Simulation summary

* CaScB$_{4}$ (space group #191): r2SCAN meta-GGA Sc 3d electron count per atom (filled states) 1.8, Sc 3d-band center vs. E$_{F}$ (occupied states) -2.79 eV, B 2p electron count per atom (filled states) 2.7, B 2p-band center vs. E$_{F}$ (occupied states) -3.15 eV
* Pb$_{4}$SnPoS$_{4}$ (space group #160): r²SCAN+rVV10 calculated min. direct gap 0.38 eV, calculated SOC-corrected band gap 0.00 eV
* RhRuNbO$_{6}$ (space group #163): r2SCAN meta-GGA slope of ln(magnetic moment) vs. ln(volume) 0.27, incompressibility K 249 GPa
* NaTmP$_{2}$O$_{7}$ (space group #5): r2SCAN meta-GGA splitting of the top two valence bands 0.17 eV
* Sr$_{2}$ZnIn (space group #123): r2SCAN meta-GGA Fermi-level DOS projected onto Sr 4d orbitals (per eV per Sr atom) 0.33, Fermi-level DOS projected onto Zn 3d orbitals (per eV per Zn atom) 0.003, Fermi-level DOS projected onto In 5s orbitals (per eV per In atom) 0.027, Fermi-level DOS projected onto In 5p orbitals (per eV per In atom) 0.55
* Ir$_{5}$InGa$_{4}$ (space group #123): r2SCAN meta-GGA density of states at the Fermi level with spin-orbit coupling 0.28 per eV per atom
* molybdenum dinitride (space group #194): r²SCAN shifted to the HSE06 gap refractive index n (λ → ∞) 3.89, clamped-ion dielectric permittivity ε(∞) 15.2, real part of the complex refractive index at 589 nm 4.67, long-wavelength birefringence 0.366, Δn at 589 nm 0.969, direct absorption edge (α = 1 μm⁻¹) 1.58 eV
* Zr$_{5}$Ru$_{4}$Pt (space group #123): r2SCAN meta-GGA interband imaginary permittivity ε″ at 3 eV 18, interband imaginary permittivity ε″ at 5 eV 14
* chromium antimonate (space group #14): HSE06 hybrid DFT calculated min. direct gap 3.98 eV, calculated SOC-corrected band gap 3.66 eV
* ZrNb$_{2}$Ir (space group #216): r2SCAN meta-GGA elastic stiffness C11 332 GPa, elastic stiffness C12 131 GPa, elastic stiffness C44 61.1 GPa
* C6H14N4 (space group C2/c): r²SCAN+rVV10 bulk modulus K 12 GPa
* MnCrN$_{2}$ (space group #194): r2SCAN meta-GGA maximum local spin magnetic moment μ$_{spin}$ within a sphere 3.43 μB, stabilization energy of the best altermagnetic state over the best competing magnetic state -160 meV per magnetic atom
* C32H20N4 (space group P-1): r²SCAN+rVV10 shifted to the HSE06 gap calculated absorption onset energy minus bandgap 0.17 eV, direct absorption edge (α = 10 μm⁻¹) 2.47 eV, absorption coefficient at 589 nm from direct transitions 0.00 per μm, ideal PCE at 0.5 μm absorber thickness (direct transitions only) 11.3 %
* FrLiCm$_{2}$O$_{4}$ (space group #63): r2SCAN meta-GGA V/N 16.8 Å³/atom
* Hf2TeS6 (space group C2/m): r²SCAN+rVV10 mean Bader atomic volume of hafnium 12.2 Å3, mean Bader atomic volume of tellurium 18.7 Å3, mean Bader atomic volume of sulfur 28.3 Å3
* Tl$_{2}$Ba$_{3}$UO$_{9}$ (space group #164): r2SCAN meta-GGA V/N 16.5 Å³/atom
* Tl$_{3}$Pr$_{2}$TbS$_{6}$ (space group #12): r²SCAN+rVV10 E$_{form}$ -1.69 eV atom⁻¹
* Y8As3PSe3 (space group R-3m): r²SCAN+rVV10 EFG V$_{zz}$ (Se) 1.60 ×10²¹ V/m², quadrupole asymmetry parameter for selenium 0.25
* Y5CoTe4 (space group I4/m): r²SCAN+rVV10 m$_{e}$* 1.40 m_0
* Li5SbO4 (space group P21/m): r2SCAN meta-GGA mean Bader atomic volume of lithium 3.2 Å3, mean Bader atomic volume of antimony 21.4 Å3, mean Bader atomic volume of oxygen 18.5 Å3
* Rb3Pb2NpSe6 (space group C2/m): r²SCAN+rVV10 V/N 31.9 Å³/atom
* YIn$_{2}$GaBr$_{6}$ (space group #146): r²SCAN+rVV10 formation energy relative to the convex hull 79 meV atom⁻¹, atomisation energy per atom 3.37 eV atom⁻¹, theoretical density 4.21 g cm⁻³
* C4H6CdO2S4 (space group C2/c): r²SCAN+rVV10 electron mass parallel to the b-axis 2.3 m_0, electron effective mass along c 2.7 m_0, effective mass of electrons normal to the (100) plane 16 m_0
* VSi (space group #198): r2SCAN meta-GGA mean Bader atomic volume of vanadium 10.3 Å3, mean Bader atomic volume of silicon 15.8 Å3
* MoAgZn$_{2}$ (space group #123): r2SCAN meta-GGA maximum ρλ over the transport axes 14.0 ×10⁻¹⁶ Ω m²
* CsK$_{2}$ScCl$_{6}$ (space group #146): r²SCAN+rVV10 shifted to the HSE06 gap refractive index n (λ → ∞) 1.60, clamped-ion dielectric permittivity ε(∞) 2.57, real part of the complex refractive index at 589 nm 1.62, long-wavelength birefringence 0.003, Δn at 589 nm 0.003, Abbe number (ν$_{d}$) 39
* MnPd$_{5}$Ag$_{2}$ (space group #139): r2SCAN meta-GGA shear modulus G 46.1 GPa, modulus of elasticity in tension 126 GPa, Poisson's ratio 0.36, theoretical density 10.8 g cm⁻³, incompressibility K 149 GPa, universal elastic anisotropy index 1.8
* Yb$_{2}$Pt(BO$_{3}$)$_{2}$ (space group #2): HSE06 hybrid DFT calculated min. direct gap 1.65 eV
* Ba$_{2}$PdSn$_{3}$ (space group #69): r2SCAN meta-GGA volume-specific absorption cross-section σ$_{abs}$/V of a small sphere in H₂O (400–700 nm) 16 μm²/μm³, volume-specific absorption cross-section σ$_{abs}$/V of a small sphere in H₂O (700–1350 nm) 6.9 μm²/μm³
* Li$_{2}$CuNbS$_{4}$ (space group #31): r2SCAN meta-GGA hole mass parallel to the c-axis 4.3 m_0, m*$_{h}$,a 4.4 m_0, b-axis hole effective mass 15 m_0
* Am$_{4}$Se$_{7}$S (space group #1): r2SCAN meta-GGA mean net atomic charge of Am from Bader analysis 1.61 e, mean net atomic charge of Se from Bader analysis -0.75 e, mean net atomic charge of S from Bader analysis -1.22 e
* Ti4Mn3Cu (space group P4/mmm): r2SCAN meta-GGA average interband dielectric loss factor ε″ over the 800–2500 nm band 35